Calculated properties

* orthorhombic iridium diboride [Pmmn], (100) surface plane, 6.3 Å film: r²SCAN DOS within ~0.2 eV of E_F 0.224 states/eV per atom